At the DFT (PBEsol) level, Fe1 Pt2 Ti1 (I4/mmm) shows a theoretical band-gap energy of 0.0 eV. At the r2SCAN meta-GGA level, Hf4 N3 (C2/m) (-2% biaxial strain parallel to (001)) shows a theoretical band-gap energy of 0.0 eV. According to HSE06@PBE, ordered MgSi₀.₅Ge₀.₅O₃ (P1) has a theoretical band-gap energy of 2.5 eV. At the HSEsol level, Nb2Ta2S7Te (Pm) shows a theoretical band-gap energy of 0.0 eV. At the HSE06 hybrid DFT level, Bi1 O2 Sr2 Te3 Y1 (Cm) (+1.2% biaxial strain parallel to (001)) shows a theoretical band-gap energy of 2.5 eV. At the HSE06 hybrid DFT level, Cs1 Dy1 S2 (R3̄m) shows a theoretical band-gap energy of 0.0 eV. According to HSE06 hybrid DFT, GaAlSTeSe (P1) (-0.5% biaxial strain in the (100) plane) has a theoretical band-gap energy of 2.9 eV. According to MS2, Sn1 Te3 (P4/nmm) (at the lattice parameters of PbTe₃) has a theoretical band-gap energy of 0.0 eV. At the r2SCANh level, NaZn2AlSe4 (Aem2) shows a theoretical band-gap energy of 2.3 eV. According to DD-RSH-CAM, In4 O9 Pb3 (R32) has a theoretical band-gap energy of 3.4 eV. According to r2SCAN meta-GGA, Li2 Rb2 S4 Zr1 (C2) has a theoretical band-gap energy of 0.8 eV. According to HSEsol, In2CuCrS4 (Amm2) has a theoretical band-gap energy of 0.0 eV. At the rVV10 level, Cl1 Sb1 Se1 (Pm) shows a theoretical band-gap energy of 0.6 eV. According to LAK, ordered Sb₀.₅P₀.₅As₂Ga₂ (R3m) has a theoretical band-gap energy of 0.0 eV. According to HSE06 hybrid DFT, Pb1 Se5 Sn4 (C2/m) (+1.2% biaxial strain parallel to (001)) has a theoretical band-gap energy of 0.0 eV. At the HSE06 hybrid DFT level, As3 Ga1 In3 N1 (R3m) shows a theoretical band-gap energy of 0.0 eV.